Simulation summary

TlBiTe2(0001)/rhombohedral Al2O3(01-12) interface, coincidence cell 3 by r2SCAN+rVV10 with HSE06 band edges → valence-band offset (TlBiTe2 minus Al2O3) 3.47 eV, conduction-band offset (TlBiTe2 minus Al2O3) -4.53 eV
Au(111)/SrSn(010) interface by r2SCAN+rVV10 → work of separation per unit area 1.58 J/m^2, minimum distance across the interface d_min 2.98 angstrom, contact potential difference 3.10 eV